* BiRuO₃ (bismuth ruthenium oxide) (space group #161), uniaxial strain ε = +2.4% along [0001]: r²SCAN lattice parameter a 5.719 Å, c lattice constant 13.04 Å, D_calc 9.663 g/cc, average nearest-neighbour interatomic distance 2.118 Å, shortest O–neighbor distance in the first coordination shell 2.055 Å, maximum first-shell bond length around oxygen 2.066 Å
* magnesium monoxide (MgO), biaxial ε_∥ = +0.8%, (111) plane: GGA-PBE lattice parameter a 4.266 Å, D_calc 3.449 g/cc, average nearest-neighbour interatomic distance 2.133 Å, shortest Mg–neighbor distance in the first coordination shell 2.133 Å, maximum first-shell bond length around magnesium 2.133 Å, lattice strain Δd/d_0 of the (111) planes -0.265 % [experimental value: unstrained MgO (periclase, Fm-3m): a = 4.2 Å (fully sintered), density 3.58 g/cm³ (298 K)]
* ordered ZnS₀.₇₅Se₀.₂₅ (space group #156): GGA-PBE lattice parameter a 3.900 Å, c lattice constant 25.52 Å, D_calc 4.313 g/cc, average nearest-neighbour interatomic distance 2.371 Å, shortest S–neighbor distance in the first coordination shell 2.352 Å, maximum first-shell bond length around sulfur 2.378 Å
* KScSn₂O₆ (potassium scandium tin oxide) (space group #38): r²SCAN lattice parameter a 8.048 Å, b-axis lattice constant 5.641 Å, c lattice constant 5.852 Å, D_calc 5.219 g/cc, average nearest-neighbour interatomic distance 2.094 Å